SnS in Cmc21, -1.5% biaxial strain in the (001) plane | rev-vdW-DF2 | energy relative to the unstrained cell 2.154 meV/atom | mean in-plane stress, positive in tension -0.913 GPa
chalcopyrite CuGaSe2, +1.6% uniaxial strain along [100] | CHGNet 0.3.0+D3(BJ) (machine-learned potential) | energy relative to the unstrained cell 0.051 meV/atom | uniaxial stress, positive in tension 0.222 GPa